Calculated properties

Within HSE06 on r²SCAN geometries, an H atom (neighbours Ga at 1.56 Å (which has 2 O), Ga at 1.96 Å (4 O); nearest O at 2.30 and 2.50 Å) at an O vacancy with one H 2.5 Å away (charge 0; as H on metal; the missing O was bonded to 1 Ga and 2 Zn; the metals nearest to the vacant site are Ga at 1.6 Å, Zn at 1.7 Å, Zn at 2.3 Å, Ga at 3.2 Å and Ga at 3.4 Å) in amorphous Ga-Zn oxide (Ga:Zn = 1:1) (remark: a learned potential made the glass; this form is never the stable one in HSE06) is found to have an integrated s spin density within the atom's PAW sphere of 0.039 electrons.
The band of the antisymmetric Hf-Cl stretch of Cl bonded to Hf (mixed with the skeletal bend at Si bonded to four O; 2 modes per cell) at the reacting site after the step Si-O-H* + HfCl4 → Si-O-HfCl3* + HCl (earlier: SiCl4 binds at O-H and loses Cl as HCl, then H2O replaces the grafted group's Cl with OH, releasing HCl (three times)) on (101) surface of α-cristobalite SiO2 with 4.9 Q³ silanols/nm² (cell covering 1.6 square nanometres) was studied in PBEsol (remark: such values missed their lab check in r2SCAN+rVV10; the product may have lower forms; less sure, as it couples to atoms that were held), where its ω_harm (intensity-weighted mean) equals 333 cm^-1.
An N atom (bonded to 2 C and Ti; one of 2 alike) of intact adsorbed Ti(NMe2)4 on bare GaAs(110) (coverage 0.74 per nm²) was studied in r²SCAN on r²SCAN+rVV10 geometries, where its ground-state Bader charge of N equals -1.19 e, its N Bader charge (core-hole state, incl. hole charge) equals -1.17 e, its screening electrons gained by the adsorbate with the core hole (Bader count, which overstates charge transfer) equals 0.33 and its full span of initial-state N 1s XPS shifts within the set of like atoms (highest − lowest) equals 0.11 eV.
An O atom (bonded to 2 Ga and 1 Zn; to 2 Ga without the defect; 3.07 Å from the defect) at an O vacancy (charge +2; the missing O was bonded to 1 In and 2 Zn; nearest metals Zn at 2.0 Å, Zn at 2.4 Å, In at 2.7 Å, Ga at 3.1 Å and Ga at 3.5 Å) in a-InGaZnO (In:Ga:Zn = 1:1:2) was studied in LAK on r²SCAN geometries (remark: such values missed their lab check; a learned potential made the glass), where its ¹⁷O quadrupolar coupling constant C_Q equals 5.55 MHz.
A substitutional Mn impurity at the Si site (Mn_Si) in Si2N2O (Cmc21) (charge -2, spin 5/2, about C1 symmetry, nucleus: Si with 1 O at 1.56 Å and 3 N at 1.75 Å, 3.13 Å from the atom with the most spin) was studied in HSE06, where its Voronoi atomic spin population ρ equals 0.012 electrons, its PAW-sphere s spin population of the atom equals 0.003 electrons, its Np↑ − Np↓ in the atom's PAW sphere equals 0.005 electrons and its d-projected spin magnetization within the atom's PAW sphere equals 0.004 electrons.
A Ge atom (bonded to 2 Si at 2.41 to 2.58 Å and 2 Ge at 2.45 to 2.46 Å; 4.2 Å from the defect's centre; 7.7 Å into the Si0.5Ge0.5 from the other interface) at interstitial H (charge -1; 7.9 Å into the Si0.5Ge0.5 from the interface) in a stack of SiO2/strained-Si0.5Ge0.5(001) (in-plane lattice constant of Si) was studied in r²SCAN ΔSCF on HSE06 geometries (remark: atoms' shifts narrowly missed their lab check; one small model of the interface; the alloy is an ordered stand-in), where its Ge 2p binding energy minus its average over interior sites of the Si0.5Ge0.5 without the defect equals -0.69 eV.
A C atom (bonded to 3 Si at 1.79 to 1.80 Å; 2.0 Å from the defect's centre; 5.9 Å into the 4H-SiC from the interface at the C face (000-1) of 4H-SiC) at a Si vacancy (charge -2; spin moment 2 μB; 3.8 Å into the 4H-SiC from the interface at the C face (000-1) of 4H-SiC) in a stack of SiO2 on the polar planes of SiC (4H polytype) was studied in PBEsol ΔSCF on HSE06 geometries (remark: atoms' shifts narrowly missed their lab check; one small model of the interface), where its C 1s initial-state shift with respect to the average binding energy in the interior of the 4H-SiC without the defect equals -1.79 eV and its final-state shift ΔE_final(C 1s) vs. the mean line inside defect-free 4H-SiC equals -0.60 eV.
Within DD-PBE0 on HSE06 geometries, the B-Be pair (B_N–Be_B) in hexagonal BN (at the measured lattice, charge 0, spin 1/2, about Cs symmetry, nucleus: N with 3 B at 1.44 to 1.45 Å, 3.33 Å from the atom with the most spin, mean of 2 alike) is found to have an a_iso(¹⁴N) of 2.41 MHz, a dipolar hyperfine coupling T of ¹⁴N (A∥ = A_iso + 2T) of 0.80 MHz, a ¹⁴N nuclear quadrupole coupling constant of -0.10 MHz and a Voronoi atomic spin population ρ of 0.015 electrons.
Within PBEsol on rescaled r²SCAN geometries, cleavage along a (100) plane doped with Ga at Cu sites in Cu (Fm-3m) (Ga areal density 3.92 nm⁻², i.e. 1 per 4 in-plane primitive cells, uncharged cell, interlayer spacing 1.79 Å at the cut) (remark: not checked against measurements) is found to have a relaxed cleavage energy (sum over both faces) of 3.37 J/m2.
W on Hf's site next to Zr on Hf's site in monoclinic HfO2 (P21/c) (charge +1, spin 1/2, about C1 symmetry, nucleus: O with 1 W at 1.91 Å and 2 Hf at 2.15 to 2.19 Å, 1.91 Å from the atom with the most spin) was studied in HSE06, where its ¹⁷O A-tensor eigenvalue of smallest magnitude equals 6.66 MHz, its intermediate-magnitude principal value of the ¹⁷O hyperfine tensor equals -8.35 MHz, its principal component of A(¹⁷O) with the largest absolute value equals 12.6 MHz and its core spin-polarisation contribution to A_iso(¹⁷O) equals 0.72 MHz.
Within PBEsol on r²SCAN+rVV10 geometries, a shorted capacitor of polar (Pca21) Hf0.5Zr0.5O2 (001) between W(110) electrodes (8 cation planes thick, ordered alloy, bcc W strained to fit the film, abrupt single-domain model, polarization counted from cubic fluorite, with 1/2 H added for each outermost cation at its top interface, at the bottom electrode) (remark: the same calculation in r2SCAN+rVV10 missed its lab check; includes any change in the interface's bonding) is found to have a ΔφBn on switching P from pointing toward the electrode to pointing away from it of -0.44 eV.
oxygen vacancy containing a single hydrogen atom, low-density amorphous InGaZnO4, 5.24 g/cc was studied in DD-PBE0 (remark: a learned potential made the glass; not checked against measurements), where its standard deviation over sites of the lowest single-hop barrier, charge +1, from H on metal to a hydroxyl equals 0.33 eV.
Within rev-vdW-DF2, the reaction Al(hfac)Cl* → AlCl* + hfac* on Al/Cu-terminated θ-CuAl2(101) (hfac: hexafluoroacetylacetonate) (remark: this method missed its lab check; the saddle has no imaginary mode on a rigid slab) is found to have a forward activation barrier from the adsorbed reactant of 1.45 eV.
Within RPBE on rescaled rev-vdW-DF2 geometries, Ir in place of one Pd atom in the top plane of the Pd(100) surface (remark: the same calculation in rev-vdW-DF2 missed its lab check on pure metals) is found to have a substitution energy E_sub (Ir on the Pd site, elemental solid reference states) of 0.92 eV and a segregation energy relative to the equivalent site 3.9 Å below the surface (negative if this site is favored) of 0.53 eV.
Within rev-vdW-DF2, the transition state for diffusion of B into the Si-terminated C49-TiSi2(021) surface (axes a < c < b, 1.2 B atoms/nm², between its most stable site on the surface and that up to 2.37 Å deep) (remark: the real surface would probably be partly covered by its own adatoms; the saddle leads to a state with a displaced host atom) is found to have a height of the boron atom over the uppermost atoms of the pristine surface of -2.24 angstrom, a closest boron–silicon contact distance of 2.07 angstrom, a closest boron–titanium contact distance of 2.51 angstrom and a Bader effective charge of B of -1.32 e.
Within r2SCAN, an additional atom of germanium in Ni3Si (Pm-3m) (Si-site kick-out, with the displaced Si kept in the cell) is found to have a net Bader charge of germanium of 0.24 e, a magnetic moment on the Ge atom of 0 μB, a relaxation volume ΔV_rel of 22.6 Å3, a shortest Ge-Ni interatomic distance of 2.36 angstrom and a shortest Ge-Si interatomic distance of 2.54 angstrom.
Within ωB97X-D3(BJ), the prereaction complex for gas-phase formation of Rh(OH)3F3 and HF from Rh(OH)2F4 and H2O by protonolysis (total spin 3/2) is found to have a rhodium–fluorine distance for the bond that the reaction cleaves of 1.90 angstrom, a Mayer bond order of the Rh–F bond broken in the reaction of 0.68, a hydrogen–oxygen distance for the bond that the reaction cleaves of 0.99 angstrom, a Mayer bond order of the H–O bond broken in the reaction of 0.91, a r(Rh–O) for the bond made in the reaction of 3.27 angstrom and a Mayer bond order for the rhodium–oxygen bond established in the course of the reaction of 0.03.
Within r²SCAN on HSE06 geometries, the Mg-H pair (Mg_Ti–H_i) in tetragonal SrTiO3 (charge 0, spin 1/2, about C1 symmetry, nucleus: Mg with 6 O at 1.96 to 2.09 Å and 1 H at 2.00 Å, part of the defect, 2.05 Å from the atom with the most spin) (remark: this charge is never the stable one; some of the distortion may be the host's own) is found to have a ²⁵Mg quadrupolar coupling constant CQ of -1.37 MHz and a Voronoi atomic spin population ρ of -0.004 electrons.
An N atom (bonded to 2 C and Ta, and to Ta of the surface; N-C 1.47 Å, N-Ta 2.49 Å, N-surface Ta 2.23 Å) of intact adsorbed Ta(NMe2)5 on clean (100) facet of the cubic polymorph of TaN (distorted structure) (surface coverage 0.65 nm⁻²) was studied in r²SCAN+rVV10 (remark: the thin slab distorts; the surface is metastable, as it has a lower form; partly dissociated, with a bond stretched by over 18%), where its height relative to the topmost heavy atom of the surface before adsorption equals 1.7 angstrom.
oxygen interstitial near the heterointerface of an amorphous HfO2 film on amorphous InGa3Zn2O8 (a-InGa3Zn2O8, 0.2 Å from interface 1, neighbours 1 Hf + 1 O + 1 Zn at q = 0, 1 Hf + 1 In + 1 Zn at q = -2) was studied in HSE06 (remark: one site in one model; a metastable level; the glass itself may hold the carrier; not converged with the cell's size; this method missed its lab check), where its E(0/-1) − EV, with EV of amorphous InGa3Zn2O8 equals 2.20 eV, its (0/-1) charge transition level below the CBM of amorphous InGa3Zn2O8 equals 0.66 eV, its E(0/-1) − EV, with EV of amorphous HfO2 equals 1.64 eV and its (0/-1) charge transition level below the CBM of amorphous HfO2 equals 3.91 eV.
Within rev-vdW-DF2, NH2 on clean ZrN(100) (adsorbed as the whole molecule, 0.73 per square nanometre) (remark: the program warned about an electronic state) is found to have a shortest bond from adsorbate N to surface Zr of 2.38 angstrom.
AlCl3 adsorbed on Al-terminated γ-TiAl(110) precovered with 6.6 I per nm² (1.37 nm² cell) was studied in rev-vdW-DF2 (remark: this method missed its lab check on clean surfaces; the surface itself rearranges; may include a further rebuilding of the surface), where its adsorption energy E_ads (negative = bound) equals -0.80 eV.
interstitial Si near the interface of HfO2/SiO2 on Si(001) (2.6 Å into the amorphous SiO2 from interface 1, the upper (001) face of Si against SiO2, bonded to 2 O at charge +2, bonded to 1 O + 2 Si at charge -2, Fermi level at the VBM of Si, against Si) was studied in HISS (remark: one site in one model; not checked against measurements), where its defect formation energy E_f for q = +1 equals 2.47 eV.
Within r2SCAN, an In atom (bonded to 5 O; 3.94 Å from the defect) at an O vacancy (charge 0; the missing O was bonded to 2 In and 1 Ga; nearest metals In at 1.7 Å, In at 1.9 Å, Ga at 2.0 Å, In at 3.6 Å and In at 3.8 Å) in a-In-Ga-O (cation ratio In:Ga = 2:1) (remark: such values missed their lab check, which had only other elements; a learned potential made the glass) is found to have a ¹¹⁵In quadrupole coupling C_Q (eQV_zz/h) of 322 MHz and a quadrupole asymmetry parameter η of 0.82.